Computed values

Calculations on HfZrPtS6 (space group P3m1) with rVV10 yield an effective mass of electrons of 0.65 m₀.
Calculations on In8P7As (space group R3m) with r2SCAN+D4 yield an effective mass of electrons of 0.06 m₀.
With r2SCAN+D3(BJ)-ATM, we obtain for CuAl3P2Se2 (space group P-4m2) an effective mass of electrons of 0.41 m₀.
With GGA-PBEsol, we obtain for Li3HF2 (space group Immm) an effective mass of electrons of 0.84 m₀.